Computed values

With PET-OMat-S+D3(BJ) (machine-learned potential), we obtain for Va(N)[0] (next to 6 Sc) in Sc3InN4 (space group Pm-3m) (32-atom cell, μ_i = μ_i(pure element)) a formation energy of 4.3 eV.